crystal  space group  system  theory  a-axis κph within one 100 nm crystallite [W/mK]  lattice thermal conductivity along the b axis within a single 100 nm grain [W/mK]  single-grain lattice thermal conductivity κl (c axis, 100 nm grain) [W/mK]
CrCl2  Pnnm  at 300 K  r2SCAN+U  0.59  0.63  4.5
In3AlO6  R-3  at 600 K  DFT (r2SCAN)  4.1  4.1  3.3
Ga2AlCrS6  C2/c  at 300 K  DFT (r2SCAN)  2.4  2.5  3.8
Cd2Ge2AsP3  C2  at 300 K  DFT (r2SCAN)  3.4  3.7  3.8
CaYAsSe  R3m  at 600 K  r2SCAN+rVV10  4.0  4.0  2.5
Ba2HfO4  I4/mmm  at 600 K  DFT (r2SCAN)  2.1  2.1  1.5
BaSrZnS3  Pnma  at 300 K  r2SCAN+rVV10  1.7  2.5  1.4
langasite Ba3Fe3NbSi2O14  -  at 600 K  r2SCAN+U  1.2  1.2  1.5